Simulation summary

We ran r²SCAN+U on triclinic AgO6V2 [#2] (element: O, face: (1 0 1)) and found that its energy of a vacancy of O in a face is 0.34 eV.

When perovskite-type BInSc3 is calculated with DFT-r2SCAN, the bulk modulus is 83 GPa.

We ran DFT-r2SCAN on the (0001) surface of Sc5Ir3 [P63/mcm] and found that its work function is 3.3 eV.

When orthorhombic In4PSb3 [#25] is calculated with r²SCAN+rVV10, the energy of the cheapest swap of two unlike atoms is 1.66 eV.

We ran DFT-r2SCAN on tetragonal AsRh34S30 [#123] (spin polarization neglected) and found that its volume is 15 Å³/atom.

When Rh5Si3 [Pbam] is calculated with DFT-r2SCAN, the formation energy is -0.8 eV/atom.

When Ir on Pt's site in PtC4O2N2H10Cl2 [P-1] is calculated with r²SCAN+rVV10, against HSE06's band edges, the defect's deepest level, from the nearer band edge is 1.50 eV, the defect's donor level, below the conduction-band bottom is 3.09 eV and the defect's acceptor level, above the valence-band top is 2.78 eV.

When a (1 0 1)-oriented monoclinic Al2Cu2Se3Te surface [#5] is calculated with DFT-r2SCAN, the surface energy is 0.5 J/m2.

When trigonal CdSb2 [#164] is calculated with r²SCAN+rVV10, the bulk modulus is 49 GPa.

When orthorhombic As3Ga3In2S3 [#25] is calculated with DFT-HSE06, the magnetic moment is 0.0 μB/atom.

When tetragonal Al4NiZn [#141] is calculated with DFT-r2SCAN, the volume is 16 Å³/atom.

When tetragonal Cl40SnTl24Zn7 [#119] is calculated with HSEsol, the magnetic moment is 0.0 μB/atom.

When F_i in rhombohedral Ge64Pd [#166] is calculated with a hydrogen-like model (on r²SCAN's band mass) (remark: a hydrogen-like estimate), the defect's acceptor level, above the valence-band top is 0.02 eV and the defect's deepest level, from the nearer band edge is 0.02 eV.

We ran DFT-r2SCAN on cubic FeGa12Sc4 [#229] and found that its bulk modulus is 92 GPa.

We ran HSEsol on triclinic Ag8Cd15Ga8S32Sn [#1] and found that its magnetic moment is 0.0 μB/atom.

We ran the study of a defect (r²SCAN, against HSE06's band edges) on He_i in monoclinic Ir3Si5 [#14] and found that its defect's formation energy in mid-gap, under the growth that favours it is 1.82 eV and its interstitial's formation energy in mid-gap, from its element is 1.82 eV.

When tetragonal C4InKN4 [#88] is calculated with DFT-r2SCAN, the hole self-trapping energy is 2.12 eV and the depth of the self-trapped hole's level is 5.98 eV.

We ran DFT-r2SCAN on a (1 1 3)-oriented tetragonal AlSb3Ti2 surface [#115] and found that its work function is 4.4 eV.

When neutral V_La in tetragonal La2PbSe4 [#122] (lanthanum chemical potential at its upper limit) is calculated with r²SCAN+rVV10, the formation energy is 8.0 eV.

We ran DFT-r2SCAN on Ta4SiC2 [Cmcm] and found that its density is 13.71 g/cm³, its energy above competing phases is 65 meV/atom, its cohesive energy is 8.02 eV/atom and its states at Fermi level is 0.30 per eV per atom.

We ran r²SCAN+U on cubic CeF6Mo [#225] and found that its calculated least direct gap is 1.05 eV.

We ran DFT-r2SCAN on monoclinic Cu2GeO3 [#9] and found that its bulk modulus is 81 GPa.

When monoclinic O9Ta3Y [#11] is calculated with DFT-HSE06, the calculated band gap is 4.9 eV.

We ran DFT-r2SCAN on Ti6PtBi [Pm-3] and found that its shear modulus is 71 GPa and its Young's modulus is 182 GPa.